According to r2SCAN ΔSCF, Nb on Si's site in zinc-blende SiGe (F-43m) (an ordered alloy, charge +1, atom: Ge with 3 Si at 2.47 Å and 1 Nb at 2.82 Å, 2.8 Å from the defect) (remark: such values missed their lab check; one k-point can split like atoms by about 0.3 eV) has a core-level Ge 2p binding-energy shift (relative to the perfect crystal) of 0.06 eV, an initial-state part of the Ge 2p shift (relative to the perfect crystal) of 0.12 eV and a final-state (screening) part of the Ge 2p shift (relative to the perfect crystal) of -0.06 eV.

According to HSE06 on r2SCAN geometries, an In atom (bonded to 5 O at 2.05 to 2.44 Å) in amorphous oxide with a metal composition of In:Ga:Zn = 1:4:1 (defect-free, quenched sample 7) (remark: such values missed their lab check, which had only other elements; a learned potential made the glass) has a quadrupole coupling C_Q of ¹¹⁵In of -307 MHz.

At the PBEsol on HSE06 geometries level, a magnesium–fluorine defect pair (Mg_Si–Fᵢ) in 4H-SiC (4H polytype, charge 0, spin 1/2, on the quasi-cubic site of Si, about Cs symmetry) shows a net spin on all the C atoms of 0.87 electrons, a net spin on all the F atoms of 0.02 electrons, a net spin on all the Mg atoms of 0.04 electrons and a net spin on all the Si atoms of 0.07 electrons.

At the DFT-PBEsol level, rutile TiO2 with 1 Y for Ti and 1 Cl for O in 16 formula units (lowest arrangement found, stress-free, space group Cm, the ideal rutile cell's axes a ≤ b) (remark: not checked against measurements; the rutile cell can't hold a distortion that may lower it; the cell is polar, so this may be a frozen ferroelectric's response; undoped rutile TiO2 comes out much too soft; includes local shifts around the defects) shows an ionic polarization from formal charges of 23.4 μC/cm².

At the DFT (LDA) level, polar orthorhombic (Pca21) HfO2 with Ti on 12.5% of the cation sites ((001) film at +2% biaxial strain, one quasi-random Hf28Ti4O64 cell, uniform polarization reversal with the polar and spacer layers swapping roles) (remark: not checked against measurements) shows a switching barrier of 4.8 meV per formula unit, an energy of the reversed state relative to the start, with the dopants left in place of -1.1 meV per formula unit and a spontaneous polarization (half the charge switched along c) of 46.7 μC/cm².

According to HSE06-D3(BJ)//r2SCAN+rVV10, the etch step (*N)2SiF2 + H2O(g) → (*N)SiF2(OH) + *NH (H2O breaking the Si-N back bond; once the site has reacted with 1 HF; the site also has a dative bond to *NH2) on β-Si₃N₄(0001) with 6.0 × 10¹⁴ F/cm² and 6.0 × 10¹⁴ NH/cm² (1.50 nm² cell) (remark: one edge is a state of the slab's back) has a calculated gap of the thin slab with its surface states (before the step) of 5.01 eV, a highest occupied level of the slab (before the step, relative to vacuum) of -7.13 eV, a lowest unoccupied level of the slab (before the step, relative to vacuum) of -2.12 eV and a calculated gap of the thin slab with its surface states (at the transition state) of 4.98 eV.

At the r2SCAN with HSE06 band edges level, a silver interstitial in cubic Sc₂O₃ (remark: a lower state may be missing; the guest may have taken a host atom's site; such peaks were too low in GaN) shows an emission peak if radiative (hole capture at charge -1) of 2.67 eV.

According to ωB97X-D3(BJ), the gas-phase reaction Hf(N(CH3)2)4 + Si(NH2)4 → Hf(N(CH3)2)3(NH2) + Si(NH2)3(N(CH3)2) (second reactant: a molecular model of an amino group; surface modeled: silicon nitride) has a reaction entropy at 298 K and 1 bar of 29.1 J/(mol K) and a zero-point contribution to the reaction enthalpy of -1.0 kJ/mol.

At the r2SCAN+rVV10 level, an antiparallel bilayer of GaSe-type GaTe sliding from AbbA BaaB to AbbA CbbC stacking (sites lettered from the bottom, anions in capitals) shows a lattice constant (fixed at the lone layer's) of 4.064 Å.

According to HISS + one-dimensional multiphonon theory with HSE06 coupling, iron substituting for zinc in zincblende ZnSe (net spin 5 μB at charge +1 and 4 μB at charge 0) (remark: such values missed their lab check badly, and real capture can be far faster) has a direct multiphonon capture cross-section at 300 K (hole capture at charge 0) of 1.4e-16 cm².

According to RPBE//rev-vdW-DF2, Ir(acac)(CO)₂* → Ir(CO)₂* + acac* on Ir(211) with 7.7 NH nm⁻² preadsorbed (1.82 nm² cell, acac: acetylacetonate) (remark: it may split as it lands; the reactant is unbound in this method, so this means little) has an activation barrier from the adsorbed reactant of 0.17 eV.

According to HISS, an Al vacancy near the interface of Al₀.₂₅Ga₀.₇₅N strained in-plane to the GaN(0001) lattice (6.1 Å into the Al0.25Ga0.75N from interface 2, the N face, (000-1), of GaN against Al0.25Ga0.75N, at a site bonded to 4 N, Fermi level at the VBM of GaN, against fcc Al) (remark: one site in one model; a hybrid's energy for a metal is a doubtful reference; not checked against measurements) has a formation energy (charge 0) of 10.10 eV, a formation energy (charge -1) of 11.71 eV and a formation energy (charge -2) of 13.87 eV.

According to RPBE//r2SCAN+rVV10, the reaction Hf(NMe2)3* + F* + HNMe2(g) → Hf(NMe2)4* + HF(g) at a top Hf atom (originally bonded to 6 F; already out on the surface, 6.3 Å from its lattice site) on fluorinated monoclinic HfO2(-111), with 18.3 F per nm² (in a rebuilt form of the surface, 1.31 nm² cell) (remark: not checked against measurements; includes a rearrangement of the surface; the surface has many rebuilt forms, and lower ones may exist; the surface is metastable, as it has a lower form) has a reaction energy of the ligand's uptake of 2.96 eV.

According to r2SCAN ΔSCF on HSE06 geometries, an added S atom (bonded to 1 Al at 2.24 Å and 2 Ga at 2.26 Å; 0.6 Å into the Al0.25Ga0.75N from the interface at the N face (000-1) of Al0.25Ga0.75N) at an N dangling bond (backed by two Ga and one Al) with S in place of the N (charge 0; 0.6 Å into the Al0.25Ga0.75N from the interface at the N face (000-1) of Al0.25Ga0.75N) in a stack of Al2O3 on Al0.25Ga0.75N(0001) (remark: atoms' shifts narrowly missed their lab check; one small model of the interface; the glass has partly ordered) has a core-level S 2p3/2 binding energy (from the valence band maximum of Al0.25Ga0.75N, calibrated to one measured line) of 160.41 eV.

At the CCSD(T)//ωB97X-D3(BJ) level, the gas-phase dissociative ionization e⁻ + C2F5CH=CH2 → C2F5 + C2H3⁺ + 2 e⁻ (parent molecule: 3,3,4,4,4-pentafluoro-1-butene) shows a thermochemical threshold energy at 0 K of 13.19 eV.

At the DFT-HSE06 level, N on C's site near the interface of nitrided SiO2 on the polar faces of 4H-SiC (1.4 Å into the 4H-SiC from interface 1, the Si face, (0001), of 4H-SiC against nitrided SiO2) (remark: one site in one model; this method missed its lab check) shows a transition level above valence band of 4H-SiC (+1/-1) of 3.13 eV.

According to PBEsol on r2SCAN geometries, vacancy-mediated migration of antimony in RhSi (Pnma) (on Si's site, paired with a vacancy of Si, axes b < a < c) (remark: the same calculation in r2SCAN missed its lab check) has an activation energy of diffusion at a fixed vacancy concentration of 1.09 eV.

At the HISS level, oxygen interstitial (O_i) in a-In-Ga-Zn-O with In:Ga:Zn = 3:1:1 (at a site where it rests at charge 0 as a peroxide ion, with O bonded to Zn at 1.99 Å, In at 2.18 Å, and O bonded to In at 2.15 Å, In at 2.24 Å, In at 2.64 Å, Fermi level at the conduction band minimum, against ½O2) (remark: a learned potential made the glass; not checked against measurements, and a related check on crystals missed; a single hole may be bound too weakly; one site in one model) shows a formation energy (charge -1) of 0.14 eV.

At the DFT-PBEsol level, the band of the rock of GeH3 bonded to Ge (2 modes per cell) at the reacting site after the step GeH4(g) → GeH3* + H* (at the two atoms of one dimer (bare Ge and bare Ge)) on (2×1) reconstruction of clean Ge(001) (2.6 nm² cell) (remark: not checked against measurements; the product may have lower forms; rough, from few k-points) shows an infrared intensity (per cell, summed over both in-plane directions) of 14 km/mol.

At the rev-vdW-DF2 level, CH₃ on Cp-precovered Rh(111) (1.9 Cp/nm²) (1.57 nm² cell) shows a shortest bond from adsorbate C to surface Rh of 2.09 Å and a C-H bond length within the adsorbate of 1.10 Å.

According to r2SCAN molecular dynamics, the recoil ejection of H from the surface of H-terminated Si(111) (one H per surface Si) after addition of 1.7 HF per nm² (kick along the outward normal to the H atom, which has 1 H-Si bond to the surface and is outermost, 1.15 nm² cell at 0 K, one trajectory after a recoil of 4.474 eV) has a gain in potential energy (at 1.88 fs) of 0.66 eV, a gain in potential energy (at 4.05 fs) of 1.94 eV, a gain in potential energy (at 6.83 fs) of 3.02 eV, a gain in potential energy (at 10.54 fs) of 3.50 eV and a gain in potential energy (at 16 fs) of 3.76 eV.

At the DFT-r2SCAN level, O diffusion along the coincidence interface of Cu(111) with β-Si3N4(0001) (matched at 9:1 surface cells, rotated by 0°, Si3N4 strained by -0.3% and -0.3%) (remark: this method missed its lab check; an idealized interface) shows a migration barrier of the interstitial O (along [-101]) of 2.97 eV and a migration barrier of the interstitial O (along [1-21]) of 2.97 eV.

At the r2SCAN+rVV10 level, a zero-bias junction of FE Hf₀.₅Zr₀.₅O₂(001) (Pca2_1) with Ti-terminated TiN(111) on both sides (8 cation planes thick, ordered alloy, rock-salt TiN strained to fit the film, single domain, polarization counted from cubic fluorite, with Sn in place of all the outermost cations at its top interface, polarized toward the top interface) (remark: not checked against measurements; an interface reacted) shows an out-of-plane electric field in the film (negative if it opposes the polarization) of 4.2 MV/cm.

At the DFT-HSE06 level, C on Ga's site with added H near the interface of Al2O3 on GaN(0001) (3.3 Å into the GaN from interface 1, the Ga face, (0001), of GaN against Al2O3) (remark: one site in one model; the passivant doesn't stay bonded at the defect; this method missed its lab check) shows an isotropic C-13 hyperfine coupling of the atom with the most spin (charge state +1) of 203.7 MHz.

At the DFT-HSE06 level, a regular Si-Si bond with added 2 H near the interface of SiO2 on relaxed Si0.5Ge0.5(001) (0.7 Å into the Si0.5Ge0.5 from interface 2) (remark: one site in one model; one charge is only metastable; the passivant doesn't stay bonded at the defect; this method missed its lab check) shows a transition level above valence band of Si0.5Ge0.5 (+2/+1) of -0.13 eV and a transition level above valence band of Si0.5Ge0.5 (+2/0) of -1.23 eV.

According to RPBE ΔSCF on r2SCAN+rVV10 geometries, a C atom (in C14H18Ru; bonded to 2 C and Ru, and to Ru of the surface) of reacted Ru(EtCp)2 (rearranged) on bare Ru(0001) (coverage 0.99 per nm²) (remark: not checked against measurements; other products may be lower) has a core-level C 1s binding-energy shift (relative to C bonded to H, 2 C and Ru in gaseous Ru(EtCp)2, the higher in binding energy of 2 such, after adding the adsorbate-free surface's work function) of -1.09 eV.

According to ωB97X-D3(BJ), the entrance-channel complex of the gas-phase Nb(CH₃O)₅ + AlCl₃ → Nb(CH₃O)₄Cl + Al(CH₃O)Cl₂ exchange reaction (singlet) has a Al-O distance (bond that the reaction forms) of 1.82 Å and a Al-O Mayer bond order (bond that the reaction forms) of 0.66.

According to LAK on r2SCAN geometries, an H atom (neighbours Zn at 1.68 Å (which has 3 O), In at 1.86 Å (4 O), Zn at 1.99 Å (4 O); nearest O at 2.46 and 2.50 Å) at an O vacancy holding two H (charge +2; as one H on metal and a hydroxyl; the missing O was bonded to 1 In and 3 Zn; nearest metals Zn at 1.7 Å, In at 1.9 Å, Zn at 2.2 Å, Zn at 2.7 Å and In at 3.3 Å) in a-InZnO (In:Zn = 1:2) (remark: such values missed their lab check, which had only other elements; a learned potential made the glass; the sign means little, as η is near 1) has a quadrupole coupling C_Q of ²H of 0.051 MHz and a field-gradient asymmetry η of 0.98.

At the DFT-HSE06 level, a Si atom (bonded to 3 N at 1.76 to 1.83 Å and 1 Si at 2.58 Å; 1.3 Å from the defect's centre; 3.3 Å into the amorphous Si3N4 from the interface at the N face (000-1) of Al0.25Ga0.75N) at an N vacancy (charge +1; 4.0 Å into the amorphous Si3N4 from the interface at the N face (000-1) of Al0.25Ga0.75N) in a stack of Si₃N₄ on polar-face Al₀.₂₅Ga₀.₇₅N (remark: one small model of the interface) shows an intrinsic-atomic-orbital (IAO) charge of Si (ground state) of 0.91 e.

According to r2SCAN+rVV10, barium substituting for antimony in BiSbTe₃ (P2/m) (an ordered alloy) has a distance from the Ba atom to its nearest neighbour, Te (charge -1) of 3.33 Å and a displacement of the Ba atom from the lattice site (charge -1) of 0.08 Å.

At the DFT-PBEsol level, KNbO₃ crystallized in a perovskite lattice (stress-free, space group R3m, pseudocubic axes a ≤ b ≤ c) (remark: the same calculation in r2SCAN+rVV10 missed its lab check; the cell is polar, so this may be a frozen ferroelectric's response; one mode may be slightly unstable) shows a soft-mode share of the ionic permittivity along b of 0.72 and a soft-mode share of the ionic permittivity along c of 0.72.

At the ωB97M-V//ωB97X-D3(BJ) level, gaseous Zr(NMe2)2 (name: bis(dimethylamido)zirconium) (remark: a ground state's spin is unsure; spin-contaminated) shows a share of the orbital emptied by vertical ionization that lies outside the free atoms' occupied shells of 5 %.